* NaLuMg6S8 (R3m): Boltzmann equation in r2SCAN proportion of κ_L due to wave-like phonon tunnelling at 300 K (Boltzmann equation, r2SCAN) 3.01 %, κ_L,max/κ_L,min (r2SCAN, 300 K) 5.9, lattice thermal conductivity along the least conductive direction at 300 K (r2SCAN) 1.86 W/m-K, mean relative phonon linewidth at 300 K (r2SCAN) 1.2 %, average lattice thermal conductivity at 300 K from the Boltzmann transport equation with r2SCAN 7.96 W/m-K